compound	symmetry	method	result
Al5In3P2Bi2Sb4	Cm	PET-OMat-S (machine-learned potential)	GH 23.59 GPa; E_VRH 60.34 GPa
In5P4As	R3m, rhombohedral	SevenNet-l3i5+D3(BJ) (machine-learned potential)	GH 33.54 GPa; E_VRH 86.01 GPa; second-order elastic constant C11 115.0 GPa; second-order elastic constant C12 44.96 GPa; second-order elastic constant C13 39.51 GPa; second-order elastic constant C33 114.4 GPa